DFT results

| Formula | Case | Theory | Remark | Spin density integrated over the atom's Voronoi cell [electrons] |
|---|---|---|---|---|
| diamond cubic silicon | pair made of substitutional C and interstitial F (C_Si–F_i), charge 0, spin 1/2, about Cs symmetry, nucleus: Si with 4 Si at 2.33 to 2.36 Å, 3.47 Å from the atom with the most spin, mean of 2 alike | PBEsol on HSE06 geometries | this charge is never the stable one; probably depends on the cell's size | 0.012 |